Calculated properties

Formula & Symmetry & System & Method & Remark & Result & measured \\
\hline
Cu2In3GaTe8 & F222 & - & GGA-PBEsol & - & volume 30.8 Å³/atom & - \\
Pt$_{3}$RhBa$_{8}$ & R-3m & neutral interstitial O atom ($\mathrm{O_{i}}$), 24-atom cell & r²SCAN & - & density of states within about 0.4 eV of the Fermi level 0.573 states/eV per atom & - \\
Sn$_{3}$Si$_{4}$ & C2/m & neutral vacant Si site (VSi) (site 2 of 4), 42-atom cell, Sn-rich & HSE06 & doubtful: it includes the strain energy of another functional's geometry & defect formation energy 2.58 eV & - \\
zirconium trisulfide (ZrS$_{3}$) & P2$_{1}$/m & substitutional Bi impurity at the Zr site (BiZr), 1 in 8 & MVS & - & net spin moment of the cell 0.995 μB; largest spin moment on one atom 0.130 μB & - \\
bismuth oxyselenide (Bi$_{2}$O$_{2}$Se) & C2/c & (001) surface, 5.7 Å film & r²SCAN & - & ionization energy 6.20 eV & Bi2O2Se (I4/mmm): ionisation energy 5.1 eV (n-type, valence band level) \\
Pd$_{3}$Ta & - & (10-10) thin film, about 14 Å thick ({10-10} on the underlying hexagonal axes) & WC & - & density of states within about 0.2 eV of the Fermi level 0.597 states/eV per atom & - \\
Al$_{4}$Pt$_{2}$Ti & R-3m & (11-20) surface, 10.7 Å film & HSE06 & - & density of states within about 0.2 eV of the Fermi level 0.256 states/eV per atom; spin polarisation near the Fermi level 4.84 %; largest spin moment on one atom 0.986 μB & - \\
NiPd & - & (11-20) thin film, about 8 Å thick, with Ru for the outermost Pd & HSE03 & - & net moment 1.04 μB/atom & - \\
CuSc$_{3}$ & Immm & - & GGA-PBEsol & - & density of states within about 0.4 eV of the Fermi level 1.205 states/eV per atom & - \\
SnPb$_{2}$SSe$_{2}$ & Imm2 & (010) surface, 12.0 Å film & HSE06 & - & calculated band gap 1.54 eV & - \\
ZnRu$_{4}$Ti$_{3}$ & R-3m & (11-20) surface, 10.7 Å film & r²SCAN & - & surface energy 2.51 J/m2 & - \\
SnGe5Si2 & Pm & neutral Si vacancy (site 2 of 2), 32-atom cell & r²SCAN & - & mean outward shift of the defect site's first shell of neighbours -0.376 Å; largest shift of a host atom 1.135 Å & - \\
TiSiC2 & P-4m2 & - & SOGGA & - & shear modulus (Hill average) 53.05 GPa; Young's modulus (Hill average) 145.8 GPa; elastic constant C11 360.4 GPa; elastic constant C12 70.09 GPa & - \\
Cu$_{2}$Ag$_{3}$ & R-3m & - & HSE06 & - & calculated band gap 0.00 eV & - \\
TaCoBaO$_{5}$ & C2/c & neutral interstitial H atom ($\mathrm{H_{i}}$), 32-atom cell & GGA-PBEsol & - & density of states within about 0.4 eV of the Fermi level 0.311 states/eV per atom; spin polarisation near the Fermi level -98.55 %; net spin moment of the cell 15 μB; largest spin moment on one atom 2.656 μB & - \\
Sc3Ni8Sn & Cm & neutral Sc-on-Ni antisite (site 2 of 4), 36-atom cell & LDA & - & density of states within about 0.4 eV of the Fermi level 0.820 states/eV per atom & - \\
Hf$_{5}$C$_{4}$N & I4/m & - & PET-OMat-S (machine-learned potential) & - & shear modulus (Hill average) 179.8 GPa; Young's modulus (Hill average) 432.6 GPa; elastic constant C11 498.5 GPa; elastic constant C12 118.7 GPa; elastic constant C13 108.3 GPa; elastic constant C33 514.1 GPa & - \\
Y8C3NS4 & R-3m & neutral S vacancy (site 2 of 2), 32-atom cell & r²SCAN & - & density of states within about 0.4 eV of the Fermi level 0.214 states/eV per atom & - \\
SmCo₂Ge₂ & I4/mmm & - & HISS & - & density of states within about 0.2 eV of the Fermi level 0.333 states/eV per atom; spin polarisation near the Fermi level 32.49 %; largest spin moment on one atom 5.788 μB & - \\
Li$_{2}$Cr$_{9}$Si$_{16}$ & P1 & far pair & r²SCAN & - & net spin moment of the cell 6 μB; largest spin moment on one atom 0.933 μB; interaction energy of the pair (negative for attraction) 0.153 eV & - \\
RuNb$_{2}$ & P-3m1 & - & PET-OMat-S (machine-learned potential) & - & volume 16.7 Å³/atom & - \\
D03 Fe3Ga & Fm-3m & Au substituting for Fe (next to 4 Fe and 4 Ga), 1 in 24 & optPBE-vdW & - & density of states within about 0.4 eV of the Fermi level 0.916 states/eV per atom; spin polarisation near the Fermi level -37.34 %; net spin moment of the cell 48.26 μB; largest spin moment on one atom 2.428 μB & - \\
InGaSe3 & P21/m & sheet, 4 layers & r2SCAN+D3(BJ) & - & calculated smallest direct gap 1.600 eV & - \\
YPt2B2C & I4/mmm & - & PET-OMat-S (machine-learned potential) & - & elastic constant C44 60.46 GPa; Poisson's ratio (Hill average) 0.321 & - \\
U$_{2}$N$_{2}$Te & I4/mmm & (101) surface, 3.7 Å film & HSE06 & - & ionization energy 3.01 eV & - \\
PtSnO$_{4}$ & - & neutral vacant O site (VO) (next to 1 Pt and 2 Sn) in a sheet, 36-atom cell & HSEsol & doubtful & electron affinity 5.07 eV & - \\
V3B2 & P4/mbm & (100) surface, 8.5 Å film & r²SCAN & - & work function 4.12 eV & - \\
Au$_{5}$Sc & - & (010) thin film, about 8 Å thick & GGA-PBEsol & - & density of states within about 0.2 eV of the Fermi level 0.481 states/eV per atom & - \\
CuNiRu & P3m1 & - & GGA-PBEsol & - & density of states within about 0.4 eV of the Fermi level 1.198 states/eV per atom & - \\
PbHgMgSiP$_{4}$ & I-4 & - & HSE06 & - & volume 23.6 Å³/atom & - \\
MgK$_{2}$H$_{4}$ & I4/mmm & (001) surface, 6.7 Å film & HSEsol & - & calculated smallest direct gap 3.581 eV & - \\
Ni$_{2}$W & P6/mmm & neutral W-on-Ni antisite (WNi), 36-atom cell & HSE06 & doubtful & density of states within about 0.4 eV of the Fermi level 0.550 states/eV per atom & - \\